Crystal, Case, Theory, Remark, Bonded O–Hf distance [angstrom], O–C bond length to the adsorbate [angstrom], H···A contact length of the accepted hydrogen bond (D = O) [angstrom]
"monoclinic HfO2(001) after amination, with bridge-bonded NH2 at 3.8 nm⁻² and bridge-bonded OH at 3.8 nm⁻²", "surface O atom (bonded to Hf, and to C of the adsorbate; accepting an H bond from O; 0.6 Å above the adsorbate-free surface's top heavy atom) beside reacted hexafluorobutadiene (split into C4F5 (on O) and F (on Hf)), coverage = 0.95/nm2", r2SCAN+rVV10, "the surface is metastable, as it has a lower form; other products may be lower", 2.15, 1.34, 1.78